{"formula": "Sr2LaMn3O9", "sg": "C2/c", "xc": "r²SCAN+U", "average net Bader charge per Sr atom [e]": 1.62, "average net Bader charge per La atom [e]": 2.17, "average net Bader charge per Mn atom [e]": 1.95, "average net Bader charge per O atom [e]": -1.25}